Calculated properties

| Crystal | Symmetry | Method | Result |
|---|---|---|---|
| RbBi2 | Fd-3m | r2SCAN+rVV10 | rms displacement along one axis at 0 K (Rb) 0.055 Å; rms displacement along one axis at 0 K (Bi) 0.040 Å |
| LaCu<sub>2</sub> | P6/mmm | DFT (r2SCAN) | rms displacement along one axis at 0 K (La) 0.040 Å; rms displacement along one axis at 0 K (Cu) 0.050 Å |
| MgMnO(PO<sub>4</sub>) | Cc | r2SCAN+U | rms displacement along one axis at 0 K (Mg) 0.056 Å; rms displacement along one axis at 0 K (Mn) 0.038 Å; rms displacement along one axis at 0 K (P) 0.040 Å; rms displacement along one axis at 0 K (O) 0.057 Å |
| AgPtRhO<sub>4</sub> | Imma | DFT (r2SCAN) | rms displacement along one axis at 0 K (Ag) 0.043 Å; rms displacement along one axis at 0 K (Pt) 0.025 Å; rms displacement along one axis at 0 K (Rh) 0.030 Å; rms displacement along one axis at 0 K (O) 0.050 Å |
| Y3Sc2Ga3O12 | Ia-3d | DFT (r2SCAN) | rms displacement along one axis at 0 K (Y) 0.036 Å; rms displacement along one axis at 0 K (Sc) 0.039 Å; rms displacement along one axis at 0 K (Ga) 0.036 Å; rms displacement along one axis at 0 K (O) 0.054 Å |
| BaGd<sub>2</sub>Se<sub>4</sub> | Pnma | r2SCAN+rVV10 | rms displacement along one axis at 0 K (Ba) 0.040 Å; rms displacement along one axis at 0 K (Gd) 0.036 Å; rms displacement along one axis at 0 K (Se) 0.043 Å |
| CrP | Pnma | DFT (r2SCAN) | rms displacement along one axis at 0 K (Cr) 0.039 Å; rms displacement along one axis at 0 K (P) 0.045 Å |
| In2Se3 | Imm2 | r2SCAN+rVV10 | rms displacement along one axis at 0 K (In) 0.044 Å; rms displacement along one axis at 0 K (Se) 0.048 Å |